* non-crystalline In–Ga–Zn oxide with [In]:[Ga]:[Zn] = 4:1:1, In atom (bonded to 5 O; 3.44 Å from the defect) at interstitial H (charge +1; as a hydroxyl; nearest metals In at 2.5 Å, In at 2.5 Å, In at 2.8 Å, In at 3.0 Å and In at 3.3 Å): HSE06 on r2SCAN geometries (remark: such values missed their lab check, which had only other elements; a learned potential made the glass) quadrupole coupling constant C_Q of ¹¹⁵In 250 MHz
* indium zinc oxide (amorphous, 2 In per 1 Zn), In atom (bonded to 5 O; 3.19 Å from the defect) at an O vacancy holding two H (charge +2; as one H on metal and a hydroxyl; the missing O was bonded to 2 In and 2 Zn; nearest metals Zn at 2.2 Å, In at 2.2 Å, Zn at 2.3 Å, In at 2.6 Å and In at 2.9 Å): HSE06 on r2SCAN geometries (remark: such values missed their lab check, which had only other elements; a learned potential made the glass; includes a lasting rearrangement of the glass) quadrupole coupling constant C_Q of ¹¹⁵In 238 MHz
* indium gallium oxide (amorphous, 2 In per 1 Ga), In atom (bonded to 6 O; 2.65 Å from the defect) at an O vacancy holding two H (charge +2; as one H on metal and a hydroxyl; the missing O was bonded to 1 In and 2 Ga; nearest metals Ga at 2.0 Å, Ga at 2.1 Å, In at 2.4 Å, In at 3.0 Å and Ga at 3.7 Å): LAK on r2SCAN geometries (remark: such values missed their lab check, which had only other elements; a learned potential made the glass) quadrupole coupling constant C_Q of ¹¹⁵In 252 MHz
* indium zinc oxide (amorphous, 5 In per 1 Zn), In atom (bonded to 5 O at 2.11 to 2.17 Å), non-defective cell, melt-quench realization 7: HSE06 on r2SCAN geometries (remark: such values missed their lab check, which had only other elements; a learned potential made the glass) quadrupole coupling constant C_Q of ¹¹⁵In 199 MHz
* indium gallium oxide (amorphous, 3 In per 1 Ga), In atom (bonded to 5 O; to 4 O without the defect; 2.99 Å from the defect) at interstitial H (charge -1; as a hydroxyl; nearest metals In at 2.6 Å, In at 2.6 Å, In at 3.0 Å, In at 3.0 Å and Ga at 3.2 Å): r²SCAN (remark: such values missed their lab check, which had only other elements; a learned potential made the glass; it may ionize in a larger cell; metals trap two of the electrons, and in HSE06 such forms are almost never as stable as charge +1; includes a lasting rearrangement of the glass) quadrupole coupling constant C_Q of ¹¹⁵In 307 MHz, ηQ 0.43